Simulation summary

transition-state theory on PBE0-D3(BJ) predicts that the gas-phase reaction WOCl4 + NH3 → WOCl3(NH2) + HCl (remark: not checked against measurements; the barrier from the reactants' complex may be much higher) has a log10 of the pseudo-first-order rate constant in s⁻¹ at 100 Pa of co-reactant and 200 °C of -3.6, a log10 of the pseudo-first-order rate constant in s⁻¹ at 100 Pa of co-reactant and 300 °C of -2.4 and a log10 of the pseudo-first-order rate constant in s⁻¹ at 100 Pa of co-reactant and 400 °C of -1.6. transition-state theory on ωB97M-V//PBE0-D3(BJ) gives the gas-phase reaction PdCp(allyl) + HF → PdCpF + propene (remark: not checked against measurements; the saddle lies below the separated products; unsure, as CCSD(T) disagrees; a ground state's spin is unsure; the products need a change of spin; the barrier from the reactants' complex may be much higher) a log10 of the pseudo-first-order rate constant in s⁻¹ at 100 Pa of co-reactant and 200 °C of -6.3, a log10 of the pseudo-first-order rate constant in s⁻¹ at 100 Pa of co-reactant and 300 °C of -4.7 and a log10 of the pseudo-first-order rate constant in s⁻¹ at 100 Pa of co-reactant and 400 °C of -3.5. transition-state theory on CCSD(T)//PBE0-D3(BJ) predicts that the gas-phase reaction ZrEt4 + H2O → ZrEt3(OH) + C2H6 (remark: not checked against measurements; the reactants first form a complex; the barrier from the reactants' complex may be much higher) has a log10 of the pseudo-first-order rate constant in s⁻¹ at 100 Pa of co-reactant and 200 °C of 3.3, a log10 of the pseudo-first-order rate constant in s⁻¹ at 100 Pa of co-reactant and 300 °C of 3.0 and a log10 of the pseudo-first-order rate constant in s⁻¹ at 100 Pa of co-reactant and 400 °C of 2.8. transition-state theory on ωB97M-V//PBE0-D3(BJ) gives the gas-phase reaction W(OMe)6 + H2O → W(OH)(OMe)5 + MeOH (remark: not checked against measurements; the barrier from the reactants' complex may be much higher) a log10 of the pseudo-first-order rate constant in s⁻¹ at 100 Pa of co-reactant and 200 °C of -5.7, a log10 of the pseudo-first-order rate constant in s⁻¹ at 100 Pa of co-reactant and 300 °C of -4.5 and a log10 of the pseudo-first-order rate constant in s⁻¹ at 100 Pa of co-reactant and 400 °C of -3.6. transition-state theory on ωB97M(2)//PBE0-D3(BJ) gives the gas-phase reaction Ir(thd)(C2H4)2 + H2 → IrH(C2H4)2 + Hthd (thd: 2,2,6,6-tetramethyl-3,5-heptanedionato) (remark: not checked against measurements; the saddle lies below the separated products; oxidative addition wasn't searched) a log10 of the pseudo-first-order rate constant in s⁻¹ at 100 Pa of co-reactant and 200 °C of -9.6, a log10 of the pseudo-first-order rate constant in s⁻¹ at 100 Pa of co-reactant and 300 °C of -7.1 and a log10 of the pseudo-first-order rate constant in s⁻¹ at 100 Pa of co-reactant and 400 °C of -5.4. transition-state theory on r²SCAN-D4//PBE0-D3(BJ) gives the gas-phase reaction GaH3 + HF → GaH2F + H2 (remark: not checked against measurements; the barrier from the reactants' complex may be much higher) a log10 of the pseudo-first-order rate constant in s⁻¹ at 100 Pa of co-reactant and 200 °C of 4.1, a log10 of the pseudo-first-order rate constant in s⁻¹ at 100 Pa of co-reactant and 300 °C of 4.1 and a log10 of the pseudo-first-order rate constant in s⁻¹ at 100 Pa of co-reactant and 400 °C of 4.0. transition-state theory on ωB97M(2)//PBE0-D3(BJ) predicts that the gas-phase reaction BF3 + H2S → BF2(SH) + HF (remark: not checked against measurements; the barrier from the reactants' complex may be much higher) has a log10 of the pseudo-first-order rate constant in s⁻¹ at 100 Pa of co-reactant and 200 °C of -11.4, a log10 of the pseudo-first-order rate constant in s⁻¹ at 100 Pa of co-reactant and 300 °C of -8.8 and a log10 of the pseudo-first-order rate constant in s⁻¹ at 100 Pa of co-reactant and 400 °C of -7.0. transition-state theory on CCSD(T)//PBE0-D3(BJ) predicts that the gas-phase reaction Ga(NEtMe)3 + HF → GaF(NEtMe)2 + HNEtMe (remark: not checked against measurements; the reactants first form a complex; the barrier from the reactants' complex may be much higher) has a log10 of the pseudo-first-order rate constant in s⁻¹ at 100 Pa of co-reactant and 200 °C of 6.7, a log10 of the pseudo-first-order rate constant in s⁻¹ at 100 Pa of co-reactant and 300 °C of 5.9 and a log10 of the pseudo-first-order rate constant in s⁻¹ at 100 Pa of co-reactant and 400 °C of 5.3. transition-state theory on ωB97M(2)//PBE0-D3(BJ) gives the gas-phase reaction WOF4 + H2 → W(O)HF3 + HF (remark: not checked against measurements) a log10 of the pseudo-first-order rate constant in s⁻¹ at 100 Pa of co-reactant and 200 °C of -13.6, a log10 of the pseudo-first-order rate constant in s⁻¹ at 100 Pa of co-reactant and 300 °C of -10.5 and a log10 of the pseudo-first-order rate constant in s⁻¹ at 100 Pa of co-reactant and 400 °C of -8.3. transition-state theory on ωB97M-V//PBE0-D3(BJ) predicts that the gas-phase reaction As(NEt2)3 + NH3 → As(NH2)(NEt2)2 + HNEt2 (remark: not checked against measurements; the barrier from the reactants' complex may be much higher) has a log10 of the pseudo-first-order rate constant in s⁻¹ at 100 Pa of co-reactant and 200 °C of -13.6, a log10 of the pseudo-first-order rate constant in s⁻¹ at 100 Pa of co-reactant and 300 °C of -10.9 and a log10 of the pseudo-first-order rate constant in s⁻¹ at 100 Pa of co-reactant and 400 °C of -8.9. transition-state theory on r²SCAN-D4//PBE0-D3(BJ) gives the gas-phase reaction Zr(OtBu)4 + H2S → Zr(OtBu)3(SH) + tBuOH (remark: not checked against measurements; the saddle lies below the separated products; the barrier from the reactants' complex may be much higher) a log10 of the pseudo-first-order rate constant in s⁻¹ at 100 Pa of co-reactant and 200 °C of 0.4, a log10 of the pseudo-first-order rate constant in s⁻¹ at 100 Pa of co-reactant and 300 °C of 0.4 and a log10 of the pseudo-first-order rate constant in s⁻¹ at 100 Pa of co-reactant and 400 °C of 0.3. transition-state theory on CCSD(T)//PBE0-D3(BJ) predicts that the gas-phase reaction Si(NCO)4 + HF → SiF(NCO)3 + HNCO (remark: not checked against measurements; the barrier from the reactants' complex may be much higher) has a log10 of the pseudo-first-order rate constant in s⁻¹ at 100 Pa of co-reactant and 200 °C of -9.1, a log10 of the pseudo-first-order rate constant in s⁻¹ at 100 Pa of co-reactant and 300 °C of -7.1 and a log10 of the pseudo-first-order rate constant in s⁻¹ at 100 Pa of co-reactant and 400 °C of -5.7. transition-state theory on PBE0-D3(BJ) predicts that the gas-phase reaction SiHCl3 + NH3 → SiCl3(NH2) + H2 (remark: not checked against measurements; the barrier from the reactants' complex may be much higher) has a log10 of the pseudo-first-order rate constant in s⁻¹ at 100 Pa of co-reactant and 200 °C of -12.9, a log10 of the pseudo-first-order rate constant in s⁻¹ at 100 Pa of co-reactant and 300 °C of -10.2 and a log10 of the pseudo-first-order rate constant in s⁻¹ at 100 Pa of co-reactant and 400 °C of -8.2. transition-state theory on CCSD(T)//PBE0-D3(BJ) gives the gas-phase reaction MoCpEt(CO)3 + NH3 → MoCp(NH2)(CO)3 + C2H6 (remark: not checked against measurements; the barrier from the reactants' complex may be much higher) a log10 of the pseudo-first-order rate constant in s⁻¹ at 100 Pa of co-reactant and 200 °C of -22.9, a log10 of the pseudo-first-order rate constant in s⁻¹ at 100 Pa of co-reactant and 300 °C of -18.4 and a log10 of the pseudo-first-order rate constant in s⁻¹ at 100 Pa of co-reactant and 400 °C of -15.2. transition-state theory on r²SCAN-D4//PBE0-D3(BJ) predicts that the gas-phase reaction Ga(OEt)3 + H2O → Ga(OH)(OEt)2 + EtOH (remark: not checked against measurements; the saddle lies below the separated products; the reactants first form a complex; the barrier from the reactants' complex may be much higher) has a log10 of the pseudo-first-order rate constant in s⁻¹ at 100 Pa of co-reactant and 300 °C of 6.3 and a log10 of the pseudo-first-order rate constant in s⁻¹ at 100 Pa of co-reactant and 400 °C of 5.8. transition-state theory on PBE0-D3(BJ) gives the gas-phase reaction Hf(NEt2)4 + NH3 → Hf(NH2)(NEt2)3 + HNEt2 (remark: not checked against measurements; the barrier from the reactants' complex may be much higher) a log10 of the pseudo-first-order rate constant in s⁻¹ at 100 Pa of co-reactant and 200 °C of 0.0, a log10 of the pseudo-first-order rate constant in s⁻¹ at 100 Pa of co-reactant and 300 °C of 0.4 and a log10 of the pseudo-first-order rate constant in s⁻¹ at 100 Pa of co-reactant and 400 °C of 0.6. transition-state theory on r²SCAN-D4//PBE0-D3(BJ) gives the gas-phase reaction ZrCp2Cl2 + H2O → ZrCp2Cl(OH) + HCl (remark: not checked against measurements; the saddle lies below the separated products; the barrier from the reactants' complex may be much higher) a log10 of the pseudo-first-order rate constant in s⁻¹ at 100 Pa of co-reactant and 200 °C of -0.2, a log10 of the pseudo-first-order rate constant in s⁻¹ at 100 Pa of co-reactant and 300 °C of 0.2 and a log10 of the pseudo-first-order rate constant in s⁻¹ at 100 Pa of co-reactant and 400 °C of 0.4. transition-state theory on ωB97M-V//PBE0-D3(BJ) predicts that the gas-phase reaction Mo(NtBu)2(NMe2)2 + H2 → Mo(NtBu)2H(NMe2) + HNMe2 (remark: not checked against measurements) has a log10 of the pseudo-first-order rate constant in s⁻¹ at 100 Pa of co-reactant and 200 °C of -10.3, a log10 of the pseudo-first-order rate constant in s⁻¹ at 100 Pa of co-reactant and 300 °C of -7.8 and a log10 of the pseudo-first-order rate constant in s⁻¹ at 100 Pa of co-reactant and 400 °C of -6.1. transition-state theory on ωB97M-V//PBE0-D3(BJ) gives the gas-phase reaction Nb(OEt)5 + H2O → Nb(OH)(OEt)4 + EtOH (remark: not checked against measurements; the saddle lies below the separated products; the reactants first form a complex; the barrier from the reactants' complex may be much higher) a log10 of the pseudo-first-order rate constant in s⁻¹ at 100 Pa of co-reactant and 200 °C of 3.3, a log10 of the pseudo-first-order rate constant in s⁻¹ at 100 Pa of co-reactant and 300 °C of 3.0 and a log10 of the pseudo-first-order rate constant in s⁻¹ at 100 Pa of co-reactant and 400 °C of 2.8. transition-state theory on ωB97M(2)//PBE0-D3(BJ) predicts that the gas-phase reaction PdCp2 + H2O → PdCp(OH) + CpH (remark: not checked against measurements; the saddle lies below the separated products; a ground state's spin is unsure; the barrier from the reactants' complex may be much higher) has a log10 of the pseudo-first-order rate constant in s⁻¹ at 100 Pa of co-reactant and 200 °C of -11.2, a log10 of the pseudo-first-order rate constant in s⁻¹ at 100 Pa of co-reactant and 300 °C of -8.7 and a log10 of the pseudo-first-order rate constant in s⁻¹ at 100 Pa of co-reactant and 400 °C of -6.9. transition-state theory on ωB97M(2)//PBE0-D3(BJ) predicts that the gas-phase reaction AlMeCl2 + NH3 → AlCl2(NH2) + CH4 (remark: not checked against measurements; the barrier from the reactants' complex may be much higher) has a log10 of the pseudo-first-order rate constant in s⁻¹ at 100 Pa of co-reactant and 200 °C of -0.2, a log10 of the pseudo-first-order rate constant in s⁻¹ at 100 Pa of co-reactant and 300 °C of 0.3 and a log10 of the pseudo-first-order rate constant in s⁻¹ at 100 Pa of co-reactant and 400 °C of 0.6. transition-state theory on ωB97M-V//PBE0-D3(BJ) gives the gas-phase reaction Sc(MeCp)3 + NH3 → Sc(MeCp)2(NH2) + MeCpH (remark: not checked against measurements; the barrier from the reactants' complex may be much higher) a log10 of the pseudo-first-order rate constant in s⁻¹ at 100 Pa of co-reactant and 200 °C of -0.5, a log10 of the pseudo-first-order rate constant in s⁻¹ at 100 Pa of co-reactant and 300 °C of 0.0 and a log10 of the pseudo-first-order rate constant in s⁻¹ at 100 Pa of co-reactant and 400 °C of 0.4. transition-state theory on PBE0-D3(BJ) predicts that the gas-phase reaction SiH2Cl2 + HF → SiHFCl2 + H2 (remark: not checked against measurements; the barrier from the reactants' complex may be much higher) has a log10 of the pseudo-first-order rate constant in s⁻¹ at 100 Pa of co-reactant and 200 °C of -9.8, a log10 of the pseudo-first-order rate constant in s⁻¹ at 100 Pa of co-reactant and 300 °C of -7.5 and a log10 of the pseudo-first-order rate constant in s⁻¹ at 100 Pa of co-reactant and 400 °C of -5.8. transition-state theory on PBE0-D3(BJ) predicts that the gas-phase reaction Sn(NEt2)4 + HF → SnF(NEt2)3 + HNEt2 (remark: not checked against measurements; the reactants first form a complex; the barrier from the reactants' complex may be much higher) has a log10 of the pseudo-first-order rate constant in s⁻¹ at 100 Pa of co-reactant and 300 °C of 6.7 and a log10 of the pseudo-first-order rate constant in s⁻¹ at 100 Pa of co-reactant and 400 °C of 6.0.